Simulation summary

- trititanium pentoxide (Ti3O5) in #12: r2SCAN+rVV10 density 4.32 g/cm³, energy above competing phases 15 meV/atom, cohesive energy 6.91 eV/atom, states at Fermi level 0.26 per eV per atom [experimental value: density 4.24 g/cm³ (298 K), cohesive energy 6.5978 eV per atom (monoclinic, 0 K)]
- Cu4TiTe4 in #121: the study of doping limits (r2SCAN, against HSE06's band edges) p-type doping limit above the valence-band top 0.11 eV, n-type doping limit below the conduction-band bottom 0.62 eV
- MgCd2ZnSe4 in I-42m, neutral Cd vacancy: r2SCAN+rVV10 change of the net moment by a vacancy 0.00 μB
- Pr3TaO4Cl6 in #176: r2SCAN+rVV10 formation energy -3.1 eV per atom
- CdIn2SiAs4 in #121, substitutional Cu on the Si site (Cu_Si): the study of a defect (r2SCAN+rVV10, against HSE06's band edges) defect's formation energy in mid-gap, under the growth that favours it 1.86 eV
- NiSn(BO3)2 in R-3: r2SCAN+U shear modulus 92 GPa, Young's modulus 236 GPa
- Li2CdSiTe4 in #121: DFT-HSE06 theoretical least direct gap 2.12 eV, theoretical band gap with spin-orbit coupling 1.82 eV
- Pd3Bi2As in #36: DFT-r2SCAN theoretical band gap 0.0 eV